When the point defect V_Ti^0 in TiTaCo3Cu (No. 160) (24-atom supercell, referenced to the pure elements) is calculated with PBEsol, the formation energy is 3.05 eV. We ran TM on the point defect V_O^0 (site 2 of 3) in BaZrSiO5 (No. 15) (32-atom supercell, referenced to the pure elements) (remark: doubtful: it includes the strain energy of another functional's geometry) and found that its formation energy is 6.08 eV. We ran optPBE-vdW on the point defect Pt_Hf^0 in Hf2TiPt9 (No. 123) (48-atom supercell, referenced to the pure elements) (remark: doubtful: it includes the strain energy of another functional's geometry) and found that its formation energy is 3.76 eV. We ran PET-OMat-S (machine-learned potential) on the point defect V_Sn^0 (site 1 of 3) in ordered Sn0.6Ge0.4 (No. 119) (Sn-rich environment, 30 atoms per supercell) and found that its formation energy is 1.65 eV. We ran LDA on the point defect Pb_i^0 in ordered PbS0.75Se0.25 (No. 47) (32-atom supercell, referenced to the pure elements) (remark: doubtful: it includes the strain energy of another functional's geometry) and found that its formation energy is 2.08 eV. When the point defect Zn_Al^0 (site 3 of 3) in Ba2Ag3ZnAl4 (No. 115) (30-atom supercell, referenced to the pure elements) is calculated with r²SCAN, the formation energy is -0.11 eV. We ran HSE06+D3(BJ) on the point defect V_In^0 (next to 1 Ga and 3 S) in InGaSSe (No. 160) (32-atom supercell, referenced to the pure elements) (remark: doubtful: it includes the strain energy of another functional's geometry) and found that its formation energy is 4.12 eV. When a neutral N vacancy (site 8 of 8) in ZnN6 (C2) (42-atom cell, Zn-rich) is calculated with SCAN+rVV10 (remark: doubtful: it includes the strain energy of another functional's geometry), the formation energy is 0.51 eV. We ran r²SCAN on the point defect V_Cu^0 in Cu6BiO8 (No. 225) (30-atom supercell, referenced to the pure elements) and found that its formation energy is 1.41 eV. We ran r²SCAN on the point defect V_Pt^0 (site 2 of 3) in Pt5Sn (No. 65) (Sn-rich environment, 36 atoms per supercell) and found that its formation energy is 0.47 eV. We ran r2SCAN+D3(BJ) on the point defect V_As^0 (site 3 of 4) in Ga6AlAs4Sb3 (No. 8) (42-atom supercell, referenced to the pure elements) (remark: doubtful: it includes the strain energy of another functional's geometry) and found that its formation energy is 3.70 eV. When the point defect V_Sb^0 (site 3 of 3) in a sheet of BiSbSeTe2 (30-atom supercell, referenced to the pure elements) is calculated with r²SCAN (remark: doubtful: the cell, or its vacuum, may be too small for this result), the formation energy is 1.76 eV. When the point defect V_Sc^0 (site 2 of 2) in YSc4In3N8 (No. 10) (32-atom supercell, referenced to the pure elements) is calculated with r²SCAN, the formation energy is 9.68 eV. We ran HSE06 on the point defect La_Zn^0 in La5ZnPb3 (No. 193) (36-atom supercell, referenced to the pure elements) (remark: doubtful: it includes the strain energy of another functional's geometry) and found that its formation energy is 1.33 eV. We ran HSE06 on the point defect V_Ga^0 (site 3 of 3) in ordered GaAs0.8Sb0.2 (No. 119) (30-atom supercell, referenced to the pure elements) (remark: doubtful: it includes the strain energy of another functional's geometry) and found that its formation energy is 2.85 eV. When the point defect Hf_V^0 in Hf2V3Co (No. 166) (24-atom supercell, referenced to the pure elements) is calculated with r2SCAN+rVV10+SOC, the formation energy is 0.89 eV. When the point defect H_i^0 in ordered W0.5Mo0.5S2 (No. 187) (24-atom supercell, referenced to the pure elements) is calculated with LDA (remark: doubtful: it includes the strain energy of another functional's geometry), the formation energy is 1.30 eV. We ran HSE06 on a neutral Si vacancy in Y3Si (Pnma) (32-atom cell, Y-rich) (remark: doubtful: it includes the strain energy of another functional's geometry) and found that its formation energy is 0.68 eV. When the point defect Ni_In^0 (9-fold site) in La3NiIn5 (No. 157) (27-atom supercell, referenced to the pure elements) is calculated with PBEsol, the formation energy is 0.66 eV. We ran rVV10 on the point defect V_S^0 (site 2 of 4) in AgPS4 (No. 2) (36-atom supercell, referenced to the pure elements) and found that its formation energy is 0.83 eV. We ran HSE06 on a neutral V vacancy in V2TaNb2C5 (C2/m) (30-atom cell, from the pure elements) (remark: doubtful: it includes the strain energy of another functional's geometry) and found that its formation energy is 4.58 eV. When the point defect V_C^0 (site 2 of 2) in Hf8C3N3S2 (No. 164) (48-atom supercell, referenced to the pure elements) is calculated with r²SCAN, the formation energy is 2.42 eV. When the point defect V_Ga^0 (site 5 of 6) in Ga6N2PAs3 (No. 1) (24-atom supercell, referenced to the pure elements) is calculated with MACE-MPA-0 (machine-learned potential), the formation energy is 1.83 eV. We ran r2SCAN+SOC on a neutral Ti vacancy in Zr2TiAl3 (P63/mmc) (36-atom cell, from the pure elements) (remark: doubtful: it includes the strain energy of another functional's geometry) and found that its formation energy is 1.35 eV.